the reaction Ru(C2H5)Cp(CO)2* → Ru(C2H5)(CO)2* + (Cp)* on Ru(10-15) precovered with 8.9 CO per nm², 1.69 nm² cell by rev-vdW-DF2 (remark: this method missed its lab check on clean surfaces' barriers; the barrier may be far too high, as the path may not begin at the reactant's lowest pose; any barrier to entering the layer is left out; DFT didn't follow the whole path) -> energy of the transition state relative to the gas-phase reactant -1.24 eV
reaction Rh(C2H4)2(Cp)* → Rh(C2H4)(Cp)* + C2H4* on Rh(211) precovered with 11.2 H per nm², surface cell area 1.78 nm² by RPBE//rev-vdW-DF2 (remark: further bonds break past the saddle) -> energy of the transition state relative to the gas-phase reactant 0.73 eV
the reaction CH3CH2I* → CH3CHI* + H* on Ir(111) precovered with 2.5 Me-amd per nm², 1.61 nm² cell, Me-amd: N,N'-dimethylacetamidinate by optB88-vdW//rev-vdW-DF2 (remark: the same calculation in rev-vdW-DF2 missed its lab check on clean surfaces' barriers; any barrier to entering the layer is left out) -> energy of the transition state relative to the gas-phase reactant 0.31 eV
MoO₂Br₂* → MoOBr₂* + O* on Mo(321) precovered with 7.2 CH₃/nm², surface cell area 1.11 nm² by RPBE//rev-vdW-DF2 (remark: the barrier may be too high, as the path starts above the reactants' lowest state; the layer rearranges into a higher form than its reference, and a lower one may exist; the search may have missed a lower arrangement of the layer) -> energy of the transition state relative to the gas-phase reactant 0.36 eV, energy of the transition state less that on the clean surface, both relative to the gas 4.55 eV
SiH₂I₂* → SiHI₂* + H* elementary reaction on Si-terminated IrSi ((011) facet, axes b < a < c) with an F precoverage of 5.1 per nm², surface cell area 1.57 nm² by rev-vdW-DF2 (remark: this method missed its lab check on clean surfaces' barriers; any barrier to entering the layer is left out; the saddle is mainly another motion than the bond's breaking) -> energy of the transition state relative to the gas-phase reactant -0.80 eV
the reaction SiHCl3* → SiHCl2* + Cl* on Si-terminated Mo3Si(110) precovered with 3.0 CO per nm², 1.35 nm² cell by rev-vdW-DF2 (remark: this method missed its lab check on clean surfaces' barriers; any barrier to entering the layer is left out; DFT didn't follow the whole path) -> energy of the transition state relative to the gas-phase reactant -0.46 eV
reaction Ru(chd)(CO)3* → Ru(CO)3* + chd* on Al-terminated RuAl(100) precovered with 22.3 Ru per nm², 1.61 nm² cell, chd: 1,3-cyclohexadiene by rev-vdW-DF2 (remark: this method missed its lab check on clean surfaces' barriers; the barrier may be too high, as the path starts above the reactants' lowest state; the program warned about an electronic state; the search may have missed a lower arrangement of the layer) -> energy of the transition state relative to the gas-phase reactant -4.91 eV
elementary step Al(CH₃)₃* → Al(CH₃)₂* + CH₃* over the Al termination of Al₃Ti(110) in the presence of preadsorbed fluorine (15.0 atoms/nm²), surface cell area 1.4 nm² by optB88-vdW//rev-vdW-DF2 (remark: the same calculation in rev-vdW-DF2 missed its lab check on clean surfaces' barriers; the layer has a lower arrangement that the search missed; the saddle has no imaginary mode on a rigid slab; the surface itself rearranges; may include a further rebuilding of the surface; any barrier to entering the layer is left out; the saddle is mainly another motion than the bond's breaking) -> energy of the transition state relative to the gas-phase reactant -0.30 eV
the reaction Al(CH3CH(CH2)CH3)3* → Al(CH3CH(CH2)CH3)2* + CH3CH(CH2)CH3* on Al/Ni-terminated NiAl(110) precovered with 6.1 Cl per nm², 1.64 nm² cell by r2SCAN+rVV10//rev-vdW-DF2 (remark: the same calculation in rev-vdW-DF2 missed its lab check on clean surfaces' barriers; the saddle has no imaginary mode on a rigid slab; the layer rearranges into a higher form than its reference, and a lower one may exist; the search may have missed a lower arrangement of the layer; the saddle is mainly another motion than the bond's breaking) -> energy of the transition state relative to the gas-phase reactant -0.76 eV
cleavage of SiCl₄* into SiCl₃* + Cl* on a TaSi₂(101̄2) slab terminated by Si and pre-covered by 3.9 N(CH₃)₂ per nm², surface cell area 1.53 nm² by RPBE//rev-vdW-DF2 (remark: the barrier may be too low, as DFT didn't follow the whole path) -> energy of the transition state relative to the gas-phase reactant 2.18 eV
the reaction Si3H8* → SiH3SiH2* + SiH3* on Si-terminated tetragonal WSi2(112) precovered with 14.5 F per nm², 1.24 nm² cell by RPBE//rev-vdW-DF2 (remark: the layer has a lower arrangement that the search missed; the surface itself rearranges; counts from the reactant's rearranged layer; may include a further rebuilding of the surface; a lower path may have been missed; only an estimate, as no saddle converged) -> energy of the transition state relative to the gas-phase reactant 3.97 eV